| compound | space group | theory | unscreened free-carrier plasma energy ħω_p [eV] | ħω of the lowest plasmon [eV] | plasmonic figure of merit −ε′/ε″ at 633 nm | α_s (opaque sample) [%] | visible light transmission (VLT) through a 10 nm film [%] | hyperbolic bandwidth [eV] |
|---|---|---|---|---|---|---|---|---|
| YCo2Al9 | P6/mmm | r2SCAN meta-GGA | 3.04 | 15.71 | 0.04 | 40 | 16 | 0.00 |